Computed values

Q: What does rev-vdW-DF2 give for H* on Mo(110) with 5.3 pre-adsorbed H* per nm² (1.12 nm² cell)?
A: The shortest adsorbate-to-substrate H–Mo bond distance is 1.95 Å.